First-principles data

[CCSD(T)//ωB97X-D3(BJ)] gas-phase ion-pair formation e⁻ + Hf(NH2)2(NMe2) → Hf(NH2)2⁻ + NMe2⁺ (rearranged) + e⁻ (remark: not checked against measurements): reaction threshold energy from thermochemistry at 0 K = 9.36 eV
[DFT-r2SCAN] Zn_Hf near the a-HfO2/a-InGa3Zn2O8 interface, 0.9 Å deep in the a-HfO2 layer measured from interface 2, bonded to 6 O (remark: one site in one model; the glass itself may hold the carrier; involves a charge at which the stack's own anions bond to each other; the same calculation in HSE06 missed its lab check): ε(0/-2) − E_VBM, a-InGa3Zn2O8 = 0.71 eV
[DFT-r2SCAN] CdTe (No. 216), under hydrostatic tension (remark: past the first instability in r2SCAN): d_min(Cd–Te) at peak stress (neighbor pairs of the unstrained lattice) = 3.24 Å, length of the longest original Cd–Te bond at the stress maximum = 3.24 Å
[DFT-r2SCAN] amorphous In-Zn-O with In:Zn = 1:2, O atom (bonded to 2 In and 2 Zn; 2.74 Å from the defect) at an O vacancy holding two H (charge +2; as one H on metal and a hydroxyl; the missing O was bonded to 2 In and 2 Zn; nearest metals In at 2.1 Å, Zn at 2.1 Å, Zn at 2.4 Å, In at 2.8 Å and Zn at 3.0 Å) (remark: such values missed their lab check; a learned potential made the glass; the sign means little, as η is near 1): NQCC C_Q for ¹⁷O = 1.78 MHz, electric-field-gradient (EFG) asymmetry η = 0.93
[DFT-PBEsol] polar orthorhombic (Pca21) HfO2 with Mg on 6.25% of the cation sites and Ta on 12.5% of the cation sites, stress-free, one quasi-random Hf26Ta4Mg2O64 cell, lowest unconstrained path found for polarization reversal in 32 formula units (remark: not checked against measurements; the saddle is unconfirmed): polarization switching barrier = 53.6 meV per formula unit
[RPBE//rev-vdW-DF2] *SiH4 → *SiH3 + *H on N(CH3)2*-precovered Mo(110), 2.7 N(CH3)2* nm⁻², cell cross-section 1.12 nm^2: reverse activation energy relative to the separately adsorbed products = 0.42 eV, saddle-point energy with respect to the gaseous reactant = -1.80 eV
[r2SCAN+rVV10] short-circuited Ru(0001)/ZrO2(111)/Ru(0001) capacitor with a polar Pca2_1 film, 6 cation planes thick, hcp Ru strained to fit the film, abrupt single-domain model, polarization counted from cubic fluorite, with 1/2 O added and 1/2 H added for each outermost cation at its top interface, polarized away from the top interface (remark: the same calculation in HSE06 missed its lab check): n-type Schottky barrier with polarisation pointing away from the interface = 1.98 eV, electron barrier height for polarization directed toward the interface = 1.91 eV, hole barrier Φ_h at the interface with negative bound polarization charge = 2.40 eV, p-type SBH (polarization into the interface) = 2.48 eV
[r2SCAN-D4//ωB97X-D3(BJ)] InCl3···(CH3)2NNH2 reactant complex on the gas-phase protonolysis pathway to In(CH3N(CH3)NH)Cl2 + HCl, spin multiplicity 1 (remark: not checked against measurements): 298 K enthalpy referenced to the isolated reactants = -143.7 kJ mol⁻¹
[RPBE] diffusion of the pair of substitutional P and a vacancy on Si sites along the (011) twin boundary in C54 TiSi2, a shortest, c longest (remark: not checked against measurements): defect segregation energy with respect to bulk TiSi2 (negative = bound) = -0.42 eV
[DD-r2SCAN] monoclinic HfO2 (P21/c), Sn on Hf's site next to interstitial H, net spin 1 μB at charge 0 and 0 μB at charge -1, in a metastable form at charge 0 (remark: one charge is never the lowest (negative U); it has rearranged away from the named sites; the host also self-traps holes; such values missed their lab check): vertical emission energy for radiative hole capture at charge state -1 = 1.43 eV, vertical excitation energy from the VBM to the defect level, initial charge state 0 = 5.12 eV
[rev-vdW-DF2] inward N diffusion at the FM Ni(111) surface, N coverage 2.1 atoms/nm², from the most stable surface site to the most stable subsurface site up to 2.15 Å deep (remark: this method missed its lab check): overall electronic energy barrier (w/o ZPVE) = 1.09 eV, ZPE correction to the activation energy = -0.02 eV, preexponential factor A at 300 °C = 8.1e+12 s⁻¹
[DD-PBE0 on HSE06 geometries] hexagonal La2O3 (P-3m1), Al on La's site next to N on O's site, charge +2, spin 1/2, on the O site with 4 La at a mean 2.39 Å, about C1 symmetry, nucleus: La with 7 O at 2.33 to 2.82 Å and 1 N at 2.88 Å, 2.88 Å from the atom with the most spin: local spin population from Voronoi analysis = 0.007 electrons
[DLPNO-CCSD(T)/CBS//B3LYP-D4 plus ωB97M-V/SMD solvation] conversion of Si(OH)3(SiH2CH3) and H2O2 to Si(OH)3(OSiH2CH3) and H2O in an aqueous medium, in pure water, 1 M undissociated molecules, continuum solvation only (remark: checked against only a few measurements): reaction Gibbs energy Δ_rG at 25 °C = -569.9 kJ mol⁻¹
[DFT-HSE06] AlN, Si–B complex (Si_Al–B_Al), charge 0, spin 1/2, about C1 symmetry, nucleus: Al with 4 N at 1.88 to 1.93 Å, 2.48 Å from the atom with the most spin (remark: the isotropic part lacks core polarization): aluminum-27 A-tensor principal value closest to zero = 0.32 MHz, principal ²⁷Al hyperfine coupling of second-largest magnitude = -16.6 MHz, largest-magnitude principal component of A(²⁷Al) = -16.9 MHz
[harmonic transition-state theory on RPBE//rev-vdW-DF2] the reaction Rh(acac)(cod)* → Rh(cod)* + acac* on Rh(111) precovered with 2.5 CH3 per nm², 1.57 nm² cell, acac: acetylacetonate, cod: 1,5-cyclooctadiene (remark: the layer rearranges into a higher form than its reference, and a lower one may exist; the search may have missed a lower arrangement of the layer; DFT didn't follow the whole path; may be too fast, as any rise to the separated fragments isn't counted; the reactant is unbound in this method, so this means little): log10 of the forward rate constant in s⁻¹ at 200 °C = 8.6, log10 of the forward rate constant in s⁻¹ at 300 °C = 9.5, log10 of the forward rate constant in s⁻¹ at 400 °C = 10.1
[r2SCAN+rVV10] Re_5 supported on CH3-passivated Si(111), every top-layer Si atom capped by a single CH3, most stable isomer not lying flat on the surface: minimum intra-cluster Re-Re bond length = 2.27 Å, distance to the nearest surface H atom = 2.04 Å, q_B(cluster) = 0.22 e, net Hirshfeld spin moment of the cluster = 3.1 Bohr magnetons, E_adh (vs. isolated cluster at its as-adsorbed geometry, positive if bound) = 1.31 eV